{"compound": "uncovered (0001) face of cobalt", "system": "surface Co atom (bonded to 9 Co, and to C of the adsorbate; 0.1 Å above the adsorbate-free surface's top heavy atom; one of 2 alike) beside the adsorbed product of the step OMe* → O* + CH3* (earlier: OMe is adsorbed alone), coverage 1.19 per nm²", "method": "r²SCAN ΔSCF on r²SCAN+rVV10 geometries", "remark": "the product may have lower forms; about the mean of a spin-split line", "ΔE_B(Co 2p3/2) relative to the substrate line [eV]": -0.09, "initial-state component of the Co 2p3/2 binding energy shift with respect to the substrate line [eV]": -0.13, "final-state contribution to the Co 2p3/2 core-level shift relative to the substrate peak [eV]": 0.04}
{"compound": "TiAlN2", "space_group": "I41/amd", "system": "P trapped at a vacancy of Al, P next to 3 N, one Ti atom moved from its own site to a site of Al", "method": "r2SCAN", "shortest P-N interatomic distance [Å]": 1.76, "P–vacancy distance (vacancy on the nearest ideal Ti site) [Å]": 0.39}
{"compound": "tetragonal WB", "method": "LAK", "remark": "not checked against measurements", "total Fermi surface area, summed over both spins [Å⁻²]": 29.3, "mean Fermi velocity v_F [×10⁵ m/s]": 7.70, "N(E_F) [states/(eV atom)]": 0.268}
{"compound": "h-BN", "space_group": "P63/mmc", "system": "carbon–beryllium defect pair (C_N–Be_B), at the measured lattice, charge 0, spin 1, about C2v symmetry", "method": "r²SCAN on HSE06 geometries", "remark": "such values missed their lab check; the ground state is unsure; not corrected for spin contamination; values under 150 MHz may be the supercell's", "spin-spin dipolar zero-field splitting parameter D [MHz]": 19309, "magnitude of the zero-field splitting parameter E (spin-spin contribution only) [MHz]": 32}
{"compound": "Se_Si + H near the SiO2/Si(001) interface", "system": "3.7 Å into the Si from interface 1", "method": "HSE06", "remark": "one site in one model", "net spin magnetic moment in charge state -1 [μ_B]": 0.00}
{"compound": "uncovered (111) face of iridium", "system": "surface Ir atom (bonded to 9 Ir, and to O of the adsorbate; level with the adsorbate-free surface's top heavy atom) beside intact adsorbed WOCl4, coverage 0.98 per nm²", "method": "RPBE ΔSCF on r²SCAN+rVV10 geometries", "remark": "its lab check passed, but had no case like this; partly dissociated, with a bond stretched by over 18%; at best metastable, as a reacted form is lower", "Ir 4f7/2 binding energy (referenced to the Fermi level, calibrated to one measured line) [eV]": 60.72, "ΔE_B(Ir 4f7/2) relative to the substrate line [eV]": -0.08}
{"compound": "gaseous Si(OMe)(OEt)", "system": "name: ethoxo(methoxo)silicon", "method": "binary-encounter-Bethe (BEB) theory on G0W0 levels//ωB97X-D3(BJ)", "remark": "this method missed its lab check", "total electron ionization (EI) cross-section maximum [Å²]": 15.5}
{"compound": "second intermediate in the aqueous cleavage of the Ta-N bond of TaO(OH)2-NHTaO(OH)2 (a cluster model of the oxidised surface of a nitride of Ta) by H3PO4", "system": "3 further explicit waters, etchant at 1 mol/L, a path on which the metal first binds the new group; at this point: with the bond whole and a new group other than water on the metal", "method": "ωB97M-V/SMD//B3LYP-D4", "WBI of the Ta–N bond to the leaving group": 0.43, "IAO charge on the central Ta atom [e]": 1.98, "IAO charge on the leaving N [e]": -0.97}
{"compound": "one N2 molecule on unsupported graphene with a divacancy whose 4 dangling-bond sites are occupied by N in place of C", "method": "r²SCAN+rVV10", "remark": "r2SCAN+rVV10 missed its lab check on the few such cases measured; one such state, which may not be the lowest", "energy relative to the free gas, dissociated and chemisorbed [eV]": 4.83}
{"compound": "initially bare anatase TiO2(001), after replacing 1.6 O per nm² by S", "system": "1.28 nm² cell", "method": "r²SCAN+rVV10", "remark": "the starting surface has a lower form", "n_bb,broken per simulation cell": 0}
{"compound": "transition state for conversion of Ta(OH)2I3 and H2O into Ta(OH)3I2 and HI by homogeneous vapor-phase protonolysis", "system": "singlet path, step 1 of 2", "method": "ωB97X-D3(BJ)", "imag. freq. (abs. value) [cm^-1]": 54, "Hirshfeld fragment charge (first reactant) [e]": -0.14}
{"compound": "anatase TiO2 supercell of 12 formula units with 4 Mg and 8 Sb substituting for Ti", "system": "lowest arrangement found, stress-free, space group Cm, the ideal anatase cell's axes a ≤ b", "method": "PBEsol on r²SCAN+rVV10 geometries", "remark": "this method missed its lab check", "a-axis high-frequency permittivity ε_∞": 3.96, "ε_∞ along b": 3.88, "high-frequency relative permittivity parallel to the c axis": 3.95}
{"compound": "the aqueous cleavage of the Si-O bond of Si(CH3)2(OH)-OSi(OH)3 (a cluster model of a low-k organosilicate) by two HF", "system": "3 further explicit waters, etchant at 1 mol/L, its parts already together, associative path", "method": "ωB97M-V/SMD//B3LYP-D4", "remark": "this method missed its lab check", "gas-phase ΔE_el part of the activation Gibbs energy at 25 °C [kJ/mol]": 28.6, "solvation part of ΔG_act (continuum model, T = 25 °C) [kJ/mol]": -27.9, "ΔZPE term of the free-energy barrier ΔG‡ at 25 °C [kJ/mol]": 11.5, "thermal enthalpy term in the activation free energy at 25 °C [kJ/mol]": -0.5, "-TΔS term in the Gibbs free energy barrier at 25 °C [kJ/mol]": 54.9}
{"compound": "wurtzite GaN", "space_group": "P63mc", "system": "As on N's site next to interstitial Be, charge +2, Cs symmetry, local vibrational mode: the 2nd highest of 7", "method": "r2SCAN", "remark": "may lie within the host's longitudinal optical band", "kinetic energy distribution (KED) fraction for the Be atom in the defect": 0.43, "KE(N)/KE(mode) for N at 1.71 Å from defect Be (higher ratio of 2 such atoms)": 0.11, "kinetic energy distribution (KED) fraction for the more weakly contributing of 2 N atoms located 1.71 Å from the defect Be": 0.07, "inclination to the c axis of the motion of the beryllium atom in the defect [deg]": 88}
{"compound": "amorphous Ga-Zn oxide (Ga:Zn = 1:2)", "system": "Ga atom (bonded to 4 O; 3.62 Å from the defect) at an O vacancy (charge +2; the missing O was bonded to 4 Zn; nearest metals Zn at 1.9 Å, Zn at 2.1 Å, Zn at 2.4 Å, Zn at 3.0 Å and Zn at 3.3 Å)", "method": "HSE06 on r²SCAN geometries", "remark": "such values missed their lab check; a learned potential made the glass", "⁷¹Ga NMR quadrupolar coupling parameter C_Q [MHz]": 19.3}
{"compound": "the reaction MoO2(acac)2* → MoO(acac)2* + O* on Mo(321) precovered with 5.4 CH3 per nm²", "system": "1.67 nm² cell, acac: acetylacetonate", "method": "RPBE//rev-vdW-DF2", "remark": "the barrier may be far too high, as the path may not begin at the reactant's lowest pose; the layer rearranges into a higher form than its reference, and a lower one may exist; the search may have missed a lower arrangement of the layer", "saddle-point energy with respect to the gaseous reactant [eV]": 0.85}